GaAs(110) with 1 ML of OH on Ga and 1 ML of H on As (1 ML = one per top-layer atom of that element), surface O atom (bonded to H and Ga, and to In of the adsorbate; level with the adsorbate-free surface's top heavy atom) beside the adsorbed product of the step O-H* + InMe3 → O-InMe2* + CH4, coverage = 0.74/nm2
functional: r2SCAN+rVV10
remark: the surface is metastable, as it has a lower form; the product may have lower forms
bond length O-H: 0.96 Å
bond length O-Ga: 1.87 Å
bond length O-In (to the adsorbate): 2.32 Å

Al in Fm-3m, randomly placed Ru atoms on Al sites, 5.8 per 100 lattice sites
functional: LDA on PBEsol geometries
density of states at the Fermi level: 0.39 states/(eV atom)

gas-phase dissociative ionization e⁻ + Hf(NMe2)3(OAc) → Hf(NMe2)2(OAc)⁺ + NMe2 + 2 e⁻
functional: B2GP-PLYP-D3(BJ)//ωB97X-D3(BJ)
remark: not checked against measurements
thermochemical threshold energy at 0 K: 9.07 eV

Ta(110) with 7.3 F per nm² on its terrace, etch step *TaOF + *F → TaOF2(g) (the Ta is an adatom, and takes F from the terrace), 1.23 nm² cell
functional: transition-state theory on RPBE//r2SCAN+rVV10
remark: not checked against measurements; a higher saddle may lie on the way; its electronic state is in doubt; the products lie above the transition state
log10 of the rate constant of crossing the barrier in s⁻¹ (25 °C): -1.3
log10 of the rate constant of crossing the barrier in s⁻¹ (250 °C): 4.9
log10 of the rate constant of crossing the barrier in s⁻¹ (600 °C): 8.3

interstitial O near the a-La2O3/a-SiO2 interface, 3.3 Å deep in the a-La2O3 layer measured from interface 1, with bonds to 3 La and 1 O when charged 0, and to 4 La when charged -2
functional: HSE
remark: one site in one model; a metastable level; the defect moves or rebonds away from this site; this method missed its lab check; includes rebonding
mass-weighted displacement ΔQ between the charge states (0/-1): 21.1 amu^½ Å

interstitial H in amorphous In-Mg-O with an In/Mg atomic ratio of 5/1, average of all samples
functional: r2SCAN + transition-state theory
remark: a learned potential made the glass; the activation energy is too high, to judge by measurements on In-Ga-Zn oxides
log10 of the defect's diffusivity in cm²/s (at 100 °C, Fermi level at the conduction band minimum, with trapping at charge -1): -18.1
log10 of the defect's diffusivity in cm²/s (at 200 °C, Fermi level at the conduction band minimum, with trapping at charge -1): -14.6
log10 of the defect's diffusivity in cm²/s (at 300 °C, Fermi level at the conduction band minimum, with trapping at charge -1): -12.3
log10 of the defect's diffusivity in cm²/s (at 400 °C, Fermi level at the conduction band minimum, with trapping at charge -1): -10.8

MoCl4 + GeH3Cl abstraction channel of the gas-phase MoCl5 + GeH3 reaction
functional: ωB97X-D3(BJ)
Mo-Cl distance (reacting bond in the first reactant): 2.28 Å
Mo-Cl Mayer bond order (reacting bond in the first reactant): 1.13
Hirshfeld charge on the Mo in the first reactant: 0.65 e

cassiterite (SnO2), Co incorporated on the Sn sublattice (Co_{Sn}), net magnetization 2 μB (q = +1), 1 μB (q = 0)
functional: HSE
remark: the spin is unsure; such values missed their lab check
relaxation energy (charge +1, from the geometry of charge 0): 0.54 eV
Huang Rhys factor (charge +1, from the geometry of charge 0): 11
effective phonon energy (charge +1, along the +1/0 configuration coordinate): 35 meV
relaxation energy (charge 0, from the geometry of charge +1): 0.57 eV
Huang Rhys factor (charge 0, from the geometry of charge +1): 11
effective phonon energy (charge 0, along the +1/0 configuration coordinate): 37 meV

aqueous-phase hydrolysis of the Ta-O linkage by water in the TaO(OH)2-OTaO(OH)2 cluster representing Ta2O5, hydrolyzed in pure water, 4 more waters included explicitly
functional: LC-ωPBE-D3(BJ)/SMD//B3LYP-D4
remark: this method missed its lab check; includes the metal's uptake of water; the metal may hold too few waters; forms with a further bridge, which can be much lower, were left out
Gibbs energy of the reactant complex relative to the separated reactants (25 °C): -105.7 kJ/mol
Gibbs energy of the transition state relative to the separated reactants (Ta-O breaks, 25 °C): -39.8 kJ/mol
Gibbs energy of the product complex relative to the separated reactants (25 °C): -67.5 kJ/mol

monoclinic (P21/c) ZrO2 with Sc on 6.25% of the cation sites and H on 3.12% of the anion sites, stress-free, one quasi-random Zr30Sc2O62H2 cell
functional: LDA
mean static permittivity (at fixed strain): 18.8
lowest principal static permittivity (at fixed strain): 15.7
middle principal static permittivity (at fixed strain): 19.7
highest principal static permittivity (at fixed strain): 21.1

pristine Mo(110), ordered monolayer of the carboxylic acid C8H8O2 (R-COOH → RCOO* + ½ H2, R = benzyl)
functional: BEEF-vdW on rev-vdW-DF2 geometries
remark: not checked against measurements; a small difference, which magnifies errors; at one density or more, a carboxylate has bent over, and binds through its carbon too
reaction energy per added molecule (on going from 3.58 to 4.09 per nm², negative if favourable): -2.3 eV
reaction energy per added molecule (on going from 4.09 to 4.77 per nm², negative if favourable): -1.1 eV

Ce-doped antipolar orthorhombic Pbca ZrO2 with 12.5% of the cation sites occupied by Ce, epitaxially strained to the (111) plane of the polar phase at -2% biaxial strain, in its own lowest-energy orientation, single Zr28Ce4O64 SQS
functional: r2SCAN+rVV10
remark: not checked against measurements
shortest edge of the pseudocubic cell: 5.064 Å
middle edge of the pseudocubic cell: 5.110 Å
longest edge of the pseudocubic cell: 5.255 Å

gas-phase dissociation SeH(NHtBu) → SeH + NHtBu
functional: r2SCAN-D4//ωB97X-D3(BJ)
remark: not checked against measurements
bond dissociation energy at 0 K: 2.06 eV

amorphous In-Ga-Zn oxide (In:Ga:Zn = 1:3:2), O atom (bonded to 1 In and 2 Ga at 1.84 to 2.15 Å), defect-free, quenched sample 6
functional: HSE06 on r2SCAN geometries
remark: such values missed their lab check; a learned potential made the glass
quadrupole coupling C_Q of ¹⁷O: 5.67 MHz

polar orthorhombic (Pca21) ZrO2 with Be on 3.12% of the cation sites and compensating vacancies on 1.56% of the O sites, clamped to the polar phase's (111) plane at 0% biaxial strain, in its own lowest orientation, one quasi-random Zr31BeO63 cell
functional: LDA
remark: not checked against measurements
shortest edge of the pseudocubic cell: 5.016 Å
middle edge of the pseudocubic cell: 5.030 Å
longest edge of the pseudocubic cell: 5.213 Å

the reaction CHCC* → CCC* + H* on Al/Cu-terminated η2-CuAl(001) (axes b < c < a)
functional: r2SCAN+rVV10//rev-vdW-DF2
remark: not checked against measurements
reaction energy (each species adsorbed separately): 1.53 eV